| Compound | Symmetry | Functional | Remark | Formation energy [eV/atom] |
|---|---|---|---|---|
| Ir$_2$Ni$_5$Ga | Fmmm, orthorhombic | vdW-DF2 | doubtful: it includes the strain energy of another functional's geometry | 0.1 |
| FePt$_3$Ni$_4$ | Immm, orthorhombic | PBEsol | - | -0.1 |